Within r2SCAN+rVV10, tetragonal Ni7Te3 (I4/mmm) is found to have a ρ_calc of 9.15 g cm⁻³, an energy above the lowest-energy combination of other phases of 139 meV/atom, a crystal binding energy relative to isolated atoms of 4.18 eV atom⁻¹ and a D(EF) of 0.93 per eV per atom.
rutile-type RuO2 was studied in DFT (r2SCAN), where its ρ_calc equals 7.03 g cm⁻³, its energy above the lowest-energy combination of other phases equals -208 meV/atom, its crystal binding energy relative to isolated atoms equals 5.19 eV atom⁻¹ and its D(EF) equals 0.38 per eV per atom. As measured, it has a density of 7.05 g/cm³ and a cohesive energy of 5.02 eV per atom (heats of formation).
Within DFT (r2SCAN), hexagonal KLiPt (P6_3/mmc) is found to have a ρ_calc of 5.40 g cm⁻³, an energy above the lowest-energy combination of other phases of 303 meV/atom and a crystal binding energy relative to isolated atoms of 2.83 eV atom⁻¹.
cubic ZrMnRu2 (Fm-3m) was studied in DFT (r2SCAN), where its ρ_calc equals 9.32 g cm⁻³, its energy above the lowest-energy combination of other phases equals 50 meV/atom, its crystal binding energy relative to isolated atoms equals 5.75 eV atom⁻¹ and its D(EF) equals 0.67 per eV per atom.
LiCaSn (P-6m2) was studied in DFT (r2SCAN), where its ρ_calc equals 3.67 g cm⁻³, its energy above the lowest-energy combination of other phases equals -2 meV/atom, its crystal binding energy relative to isolated atoms equals 2.95 eV atom⁻¹ and its D(EF) equals 0.33 per eV per atom.
Within r2SCAN+rVV10, rhombohedral TlCuF6 (R-3) is found to have a ρ_calc of 6.36 g cm⁻³, an energy above the lowest-energy combination of other phases of 28 meV/atom and a crystal binding energy relative to isolated atoms of 3.33 eV atom⁻¹.
Within r2SCAN+rVV10, orthorhombic K2CoS2 (Ibam) is found to have a ρ_calc of 2.67 g cm⁻³, an energy above the lowest-energy combination of other phases of -35 meV/atom and a crystal binding energy relative to isolated atoms of 3.65 eV atom⁻¹.
Within DFT (r2SCAN), rhombohedral Mg7Si3Te (R3m) is found to have a ρ_calc of 2.43 g cm⁻³ and a crystal binding energy relative to isolated atoms of 2.82 eV atom⁻¹.